DFT results

When HfCl4 adsorbed on a full inhibitor layer of aniline (bound by aniline → C6H6N* + H*; 1.7 per nm²), less one molecule per cell, on clean amorphous HfO2 (cell footprint 1.19 nm²) is calculated with ωB97M-V//r2SCAN+rVV10 (remark: not checked against measurements; one patch of a glass that a learned potential made; the reference layer relaxed to a lower form), the molecular E_ads, negative for exothermic adsorption is -3.42 eV.

When tricarbonyl(trimethylenemethane)ruthenium adsorbed on a full inhibitor layer of butyl(dimethylamino)dimethylsilane (bound by SiMe2(nBu)(NMe2) → SiC8H20N* + ½ H2; 1.9 per nm²), less one molecule per cell, on pristine Ru(0001) (cell footprint 1.57 nm²) is calculated with optB88-vdW//r2SCAN+rVV10 (remark: not checked against measurements), the molecular E_ads, negative for exothermic adsorption is -3.26 eV.

We ran optB88-vdW//r2SCAN+rVV10 on (cyclopentadienyl)tris(dimethylamido)hafnium adsorbed on a full inhibitor layer of aniline (bound by aniline → C6H6N* + ½ H2; 2.7 per nm²) on pristine W(110) (cell footprint 1.48 nm²) (remark: not checked against measurements) and found that its molecular E_ads, negative for exothermic adsorption is -1.12 eV.

When tetrakis(dimethylamido)hafnium adsorbed on a full inhibitor layer of 1,3-diisopropylimidazol-2-ylidene (bound by IiPr → IiPr*; 1.3 per nm²), less one molecule per cell, on bare Cu(111) (1.48 nm² cell) is calculated with r2SCAN+rVV10 (remark: not checked against measurements), the molecular E_ads, negative for exothermic adsorption is -1.65 eV.

When bis(N,N'-diisopropylacetamidinato)manganese adsorbed on methyl-terminated amorphous SiO2 with residual OH (2.8 Si-CH3 and 1.4 OH per nm²), a model of SiOCH (cell footprint 1.45 nm²) is calculated with HSE06-D3(BJ)//r2SCAN+rVV10 (remark: not checked against measurements; one patch of a glass that a learned potential made; the slab may have a lower form), the molecular E_ads, negative for exothermic adsorption is -1.23 eV.

We ran r2SCAN+rVV10 on tricarbonyl(cycloheptatriene)molybdenum adsorbed on a full inhibitor layer of 3-hexyne (bound by hexyne → C6H9* + ½ H2; 2.8 per nm²) on clean TiN(100) (cell footprint 1.78 nm²) (remark: not checked against measurements) and found that its molecular E_ads, negative for exothermic adsorption is -0.68 eV.